We ran r2SCAN+SOC on the (110) face of cubic MgPtCuIn (space group F-43m, no. 216) (slab thickness = 6.7 Å) and found that its N(E) within ~0.2 eV of E_F is 0.410 states/eV per atom.
When the (100) face of tetragonal RhNi4 (space group I4/m, no. 87) (slab thickness = 8.4 Å) is calculated with DFT-PBEsol, the N(E) within ~0.2 eV of E_F is 1.531 states/eV per atom, the spin polarisation near the Fermi level is -56.94 % and the largest on-site spin moment is 0.815 μ_B.
When the (010) surface of Ti2GaGe3 (space group Amm2) (10.9 Å film) is calculated with DFT-r2SCAN, the N(E) within ~0.2 eV of E_F is 0.559 states/eV per atom.
We ran DFT-HSE06 on a (110) film of Sr2Cu (about 8 Å thick, with Pd for the outermost Cu) and found that its N(E) within ~0.2 eV of E_F is 0.466 states/eV per atom.
We ran DFT-r2SCAN on the (10-10) surface of Zr6RuIn (space group R-3) (7.0 Å film) and found that its N(E) within ~0.2 eV of E_F is 1.165 states/eV per atom.
When the (010) face of monoclinic VNiGe (space group P2_1/m, no. 11) (slab thickness = 8.1 Å) is calculated with HSEsol+SOC, the N(E) within ~0.2 eV of E_F is 0.517 states/eV per atom.
We ran DFT-PBEsol on a (101)-cut slab of Mg4GaSn (roughly 11 Å in thickness, a {111} face of the cubic parent, outermost magnesium substituted with aluminum) (remark: doubtful) and found that its N(E) within ~0.2 eV of E_F is 0.360 states/eV per atom.
We ran HSEsol on the (110) surface of Sc3Pd2Zn (space group P4/mmm) (7.0 Å film) (remark: doubtful) and found that its N(E) within ~0.2 eV of E_F is 0.515 states/eV per atom.
When a (110)-cut slab of Pt2Ag3 (≈9-Å-thick layer, film plane {210} in the underlying cubic frame) is calculated with DFT-PBEsol, the N(E) within ~0.2 eV of E_F is 0.590 states/eV per atom.
We ran r2SCAN+rVV10 on a free-standing 2D crystal of monoclinic NbWS4 (space group Cm, no. 8) (1L) and found that its N(E) within ~0.2 eV of E_F is 0.406 states/eV per atom.
When a free-standing 2D crystal of trigonal Ni2SeS3 (space group P-3m1, no. 164) (2-layer) is calculated with rVV10, the N(E) within ~0.2 eV of E_F is 0.456 states/eV per atom.
When Y2ZnIn (space group Fm-3m) is calculated with DFT-HSE06, the N(E) within ~0.2 eV of E_F is 0.507 states/eV per atom and the avg. Fermi velocity v_F is 4.647 10⁵ m/s.